crystal & symmetry & method & result \\
\hline
Ac(OH)$_{3}$ & P6$_{3}$/m & r2SCAN & ratio of bulk modulus to shear modulus 2.88; speed of sound (longitudinal) 3.66 km/s; transverse sound velocity 1.78 km/s; Debye velocity 2.00 km/s; Debye temperature 266 K; theoretical minimum κ$_{L}$ 0.80 W/m·K \\
Ti$_{4}$RhN$_{2}$ & Cmcm & r2SCAN & mean Ti Bader volume 9.7 Å3; mean Rh Bader volume 23.3 Å3; mean N Bader volume 11.8 Å3 \\